Simulation summary

## CrSbSe [P2_1/c]
r2SCAN meta-GGA results
electrons per atom (filled shells, Cr 3d): 4.8
band centre from the valence band top (filled shells, Cr 3d): -2.34 eV
electrons per atom (filled shells, Sb 5s): 1.7
band centre from the valence band top (filled shells, Sb 5s): -9.27 eV
electrons per atom (filled shells, Sb 5p): 3.3
band centre from the valence band top (filled shells, Sb 5p): -2.84 eV

## RaCo2(AsO4)2 [R-3]
r2SCAN+U results
electrons per atom (filled shells, O 2p): 5.1
band centre from the valence band top (filled shells, O 2p): -3.39 eV